Calculated properties

An O atom (of a hydroxyl; neighbours Ga at 1.83 Å (which has 4 O), Zn at 1.92 Å (4 O); H at 0.981 Å; 0.98 Å from the defect) at interstitial H (charge +1; as a hydroxyl; nearest metals Ga at 2.4 Å, Zn at 2.6 Å, Ga at 2.7 Å, Ga at 2.9 Å and Zn at 3.0 Å) in amorphous mixed oxide of indium, gallium and zinc in the atomic proportions 1:3:2 was studied in HSE06 on r²SCAN geometries (remark: such values missed their lab check; a learned potential made the glass), where its nuclear quadrupole coupling constant C_Q of ¹⁷O equals 7.02 MHz and its electric-field-gradient (EFG) asymmetry η equals 0.77.
An O atom (bonded to 3 In and 1 Ga; 3.74 Å from the defect) at an O vacancy (charge +2; the missing O was bonded to 3 In; nearest metals In at 2.7 Å, In at 2.7 Å, Ga at 2.8 Å, In at 2.9 Å and In at 3.2 Å) in amorphous In-Ga-O with In:Ga = 1:1 was studied in HSE06 on r²SCAN geometries (remark: such values missed their lab check; a learned potential made the glass), where its nuclear quadrupole coupling constant C_Q of ¹⁷O equals 2.23 MHz.
Within r2SCAN, an O atom (bonded to 1 In and 2 Zn at 1.86 to 2.09 Å) in amorphous mixed oxide of indium, gallium and zinc in the atomic proportions 2:1:3 (defect-free, quenched sample 3) (remark: such values missed their lab check; a learned potential made the glass) is found to have a nuclear quadrupole coupling constant C_Q of ¹⁷O of 3.76 MHz and an electric-field-gradient (EFG) asymmetry η of 0.56.
Within r2SCAN, an O atom (bonded to 3 Ga; 3.59 Å from the defect) at an O vacancy holding two H (charge +2; as one H on metal and a hydroxyl; the missing O was bonded to 3 Ga; nearest metals Ga at 1.9 Å, Ga at 2.0 Å, Ga at 2.1 Å, Zn at 3.0 Å and Ga at 3.1 Å) in amorphous Ga-Zn oxide (Ga:Zn = 5:1) (remark: such values missed their lab check; a learned potential made the glass) is found to have a nuclear quadrupole coupling constant C_Q of ¹⁷O of 5.52 MHz and an electric-field-gradient (EFG) asymmetry η of 0.71.
Within r2SCAN, an O atom (bonded to 1 Ga and 3 Zn; 3.42 Å from the defect) at interstitial H (charge -1; as a hydroxyl; nearest metals Zn at 2.3 Å, Zn at 2.4 Å, Ga at 2.6 Å, Zn at 2.6 Å and In at 3.0 Å) in amorphous mixed oxide of indium, gallium and zinc in the atomic proportions 1:3:6 (remark: such values missed their lab check; a learned potential made the glass; metals trap two of the electrons, and in HSE06 such forms are almost never as stable as charge +1; includes a lasting rearrangement of the glass; the sign means little, as η is near 1) is found to have a nuclear quadrupole coupling constant C_Q of ¹⁷O of -3.47 MHz and an electric-field-gradient (EFG) asymmetry η of 0.97.
An O atom (of a hydroxyl; neighbours Ga at 2.01 Å (which has 5 O), In at 2.18 Å (6 O), In at 2.38 Å (6 O); H at 0.972 Å; 0.97 Å from the defect) at interstitial H (charge +1; as a hydroxyl; nearest metals Ga at 2.5 Å, In at 2.6 Å, In at 2.8 Å, In at 2.8 Å and In at 3.1 Å) in amorphous mixed oxide of indium, gallium and zinc in the atomic proportions 2:3:1 was studied in HSE06 on r²SCAN geometries (remark: such values missed their lab check; a learned potential made the glass; the sign means little, as η is near 1), where its nuclear quadrupole coupling constant C_Q of ¹⁷O equals -6.17 MHz and its electric-field-gradient (EFG) asymmetry η equals 0.96.
An O atom (bonded to 2 In and 2 Ga; 2.99 Å from the defect) at interstitial H (charge -1; as H on metal; nearest metals In at 1.8 Å, Zn at 2.5 Å, Ga at 2.9 Å, In at 3.1 Å and Ga at 3.1 Å) in amorphous InGaZnO4 (cooled at 3 K/ps) was studied in LAK on r²SCAN geometries (remark: such values missed their lab check; a learned potential made the glass; usually not the lowest form at this charge; includes a lasting rearrangement of the glass), where its nuclear quadrupole coupling constant C_Q of ¹⁷O equals 3.25 MHz.
Within LAK on r²SCAN geometries, an O atom (bonded to 2 Ga and 2 Zn; to 2 Ga and 1 Zn without the defect; 3.61 Å from the defect) at interstitial H (charge -1; as H on metal; nearest metals Zn at 1.7 Å, Ga at 1.7 Å, Ga at 3.2 Å, Ga at 3.3 Å and Ga at 3.4 Å) in amorphous Ga-Zn-O with Ga:Zn = 2:1 (remark: such values missed their lab check; a learned potential made the glass; usually not the lowest form at this charge; includes a lasting rearrangement of the glass) is found to have a nuclear quadrupole coupling constant C_Q of ¹⁷O of 3.72 MHz.
An O atom (bonded to 2 In and 1 Ga at 1.85 to 2.09 Å) in amorphous In-Ga-O with In:Ga = 1:2 (defect-free, quenched sample 7) was studied in r2SCAN (remark: such values missed their lab check; a learned potential made the glass), where its nuclear quadrupole coupling constant C_Q of ¹⁷O equals 4.95 MHz and its electric-field-gradient (EFG) asymmetry η equals 0.73.
Within r2SCAN, an O atom (bonded to 2 In and 1 Zn at 1.86 to 2.09 Å) in amorphous In-Zn-O with In:Zn = 2:1 (defect-free, quenched sample 6) (remark: such values missed their lab check; a learned potential made the glass) is found to have a nuclear quadrupole coupling constant C_Q of ¹⁷O of 3.91 MHz and an electric-field-gradient (EFG) asymmetry η of 0.61.
Within r2SCAN, an O atom (of a hydroxyl; neighbours Zn at 1.98 Å (which has 4 O), Zn at 2.01 Å (5 O), Zn at 2.14 Å (5 O); H at 0.968 Å; 0.97 Å from the defect) at interstitial H (charge -1; as a hydroxyl; nearest metals Zn at 2.2 Å, Zn at 2.3 Å, Zn at 2.4 Å, Zn at 2.4 Å and Zn at 2.5 Å) in amorphous In-Zn-O with In:Zn = 1:5 (remark: such values missed their lab check; a learned potential made the glass; metals trap two of the electrons, and in HSE06 such forms are almost never as stable as charge +1; includes a lasting rearrangement of the glass) is found to have a nuclear quadrupole coupling constant C_Q of ¹⁷O of -6.11 MHz and an electric-field-gradient (EFG) asymmetry η of 0.05.
Within r2SCAN, an O atom (bonded to 1 In, 1 Ga and 2 Zn; 3.70 Å from the defect) at an O vacancy (charge +2; the missing O was bonded to 2 In and 1 Zn; nearest metals In at 2.2 Å, In at 2.3 Å, Zn at 2.5 Å, Zn at 2.9 Å and Ga at 3.5 Å) in amorphous mixed oxide of indium, gallium and zinc in the atomic proportions 2:1:2 (remark: such values missed their lab check; a learned potential made the glass) is found to have a nuclear quadrupole coupling constant C_Q of ¹⁷O of -1.11 MHz and an electric-field-gradient (EFG) asymmetry η of 0.47.